Within r2SCAN meta-GGA, Mn2FeB2 in Pmmn is found to have a highest magnetic moment on any atom of 2.62 μ_B, a magnetic polarization J of 1.73 T, an abs(P(EF)) of 4 % and an energy gain of the FM state over the most stable alternative spin configuration of 10 meV per magnetic atom.
Within r2SCAN meta-GGA, W2Co3Ge in P6_3/mmc is found to have a highest magnetic moment on any atom of 1.14 μ_B, a magnetic polarization J of 0.00 T, an abs(P(EF)) of 0.00 % and an energy gain of the FM state over the most stable alternative spin configuration of -16 meV per magnetic atom.